First-principles data

self-standing TiO2(100) film of 6 cationic layers derived from the bulk brookite structure, indexed on a 9.2 × 5.4 × 5.1 Å cell, with 1 NH3 taken up on each face per 28 Å² cell / LDA on r2SCAN+rVV10 geometries (remark: not checked against measurements; these methods wrongly put other TiO2 phases below rutile) / energy relative to the bulk rutile (P42/mnm) phase and free NH3 at 0 K 28.9 meV per cation / energy of the crystal that it was cut from relative to the bulk rutile (P42/mnm) phase -31.7 meV per cation